Simulation summary

Formula & Symmetry & Case & Functional & Remark & Result \\
\hline
Ba2Si3O8 & P21/c & interstitial Ba, in the growth that favours it most & r²SCAN with HSE06 band edges & further charges may be stable & formation energy with Fermi level in mid gap 1.47 eV \\
alpha-SrCN2 & Pnma & at 300 K & r²SCAN & - & median free path (heat carriers) 27 nm; median lifetime (heat carriers) 12 ps \\
zinc-blende Ge$_{0.5}$Si$_{0.5}$ & - & substitutional gold on the germanium site & HSE06 & - & transition level above valence band (+1/0) 0.22 eV; transition level below conduction band (+1/0) 0.88 eV; transition level above valence band (0/-1) 0.46 eV; transition level below conduction band (0/-1) 0.64 eV; transition level above valence band (-1/-2) 1.00 eV; transition level below conduction band (-1/-2) 0.10 eV \\
SnSb$_{3}$(PO$_{4}$)$_{4}$ & Pm, No. 6 & - & r²SCAN & - & energy above hull 55 meV/atom; cohesive energy 4.91 eV/atom; formation energy with spin-orbit coupling -1.991 eV/atom \\
Cu$_{2}$Hg$_{0.75}$Fe$_{0.25}$GeS$_{4}$ & I$\bar{4}$2m, No. 121 & disordered solid solution & r²SCAN & - & mixing energy 2.5 meV/atom; net spin moment 0.00 μB/atom \\
α-quartz-type BAsO$_{4}$ & - & substitutional carbon on the oxygen site, crystallographic site 6c, frac. coords. [0.13, 0.72, 0.29] & r²SCAN with HSE06 band edges & - & unpaired electrons (charge +3) 1 \\
MgV$_{5}$Ru$_{6}$ & Immm, No. 71 & - & r²SCAN + SOC & - & magnetic anisotropy constant 0.018 MJ/m³; magnetic anisotropy energy 0.0037 meV per magnetic atom \\
double perovskite Ca$_{2}$MgWO$_{6}$ & - & magnesium monovacancy & r²SCAN with HSE06 band edges & further charges may be stable & transition level above valence band (+2/-1) 1.29 eV; transition level below conduction band (+2/-1) 3.56 eV \\
CaAuGa3 & Cmcm & - & r²SCAN & - & quadrupole coupling size (Au) 182 MHz; highest NQR line (Au) 92.8 MHz \\
Cu$_{2}$CdSnSe$_{2}$S$_{2}$ & C2, No. 5 & - & GW (G₀W₀@HSE06) & - & computed band gap 1.1 eV \\
Zr$_{2}$PtAuAl$_{2}$ & P$\bar{6}$m2, No. 187 & 197Au Mössbauer parameters & r²SCAN & - & quadrupole splitting (Au) 2.17 mm/s; field gradient Vzz (Au) 20.5 ×10²¹ V/m²; field gradient's asymmetry (Au) 0.00 \\
Am$_{4}$Pd$_{3}$Au & Pmm2, No. 25 & - & r²SCAN & - & field gradient Vzz (Au) 18.5 ×10²¹ V/m²; field gradient's asymmetry (Au) 0.08; quadrupole coupling size (Au) 245 MHz; highest NQR line (Au) 123 MHz \\
Cu2CdGeTe4 & I-42m & neutral Ge vacancy, Ge-rich & r²SCAN+rVV10 & ends as Cu on Ge's site, 4.3 Å from a vacancy of Cu & formation energy 0.9 eV \\
RbCeCr$_{2}$O$_{8}$ & C2/m, No. 12 & - & r²SCAN+U shifted to the HSE06 gap & - & refractive index at 589 nm (along b) 1.80; refractive index at 589 nm (perpendicular to the bc plane) 1.96; refractive index at 589 nm (along c) 2.19 \\
Ti$_{2}$Pd$_{8}$Au & C2/m, No. 12 & - & r²SCAN & - & quadrupole coupling size (Au) 84.9 MHz; highest NQR line (Au) 45.7 MHz \\
D019 WIr$_{3}$ & - & - & r²SCAN & - & field gradient Vzz (Ir) -4.76 ×10²¹ V/m²; field gradient's asymmetry (Ir) 0.28; quadrupole coupling size (Ir) 93.9 MHz; highest NQR line (Ir) 47.5 MHz \\